Computed values

Sn2Mg6NaK3O12 (C2/m) by HSE06 → calculated band gap 5.13 eV
C51O (R3) by HSE06 → calculated band gap 1.67 eV
Be5Sb2Te4 (Pnma) by HSE06 → calculated band gap 0.96 eV
Tl2Si2O7 (C2/m) by G0W0 with spin-orbit coupling → calculated band gap 3.15 eV
Ca2NaRbI6 (R-3) by HSE06 → calculated band gap 5.13 eV
Mo3InSeS2 (Pm) by HSE06 → calculated band gap 0.00 eV
Ba4Bi2S7 (R-3m) by HSE06 → calculated band gap 1.45 eV
LaFeGe2O7 (P3121) by r2SCAN+U → calculated band gap 2.91 eV
Sn8In32GeS31 (P1) by HSEsol → calculated band gap 1.27 eV
AlZnCuK2Te4 (I222) by HSE06 → calculated band gap 2.56 eV
Ru3Sr5H16 (R3m) by HSE06 → calculated band gap 2.50 eV
Zn12Mg3GeF32 (Cmmm) by HSE06 → calculated band gap 4.48 eV
Lu2RaSe4 (Pnma) by HSE06 → calculated band gap 2.24 eV
W9TeO30 (P21/m), nonmagnetic calculation by HSE06 → calculated band gap 2.22 eV
MgZnSiO4 (Pnma) by HSE06 → calculated band gap 5.59 eV
NiCo7Ge16 (Fm-3m) by r2SCAN → calculated band gap 0.00 eV